Calculated properties

cubic Ba1 Cr1 Nb1 O6 Sr1 (space group F-43m, no. 216) by LDA+U (remark: not the ground state; doubtful: the cell and its end members may not have kept one structure) -> mixing enthalpy with respect to Fm-3m Ba2CrNbO6 and Fm-3m Sr2CrNbO6 6.429 meV atom⁻¹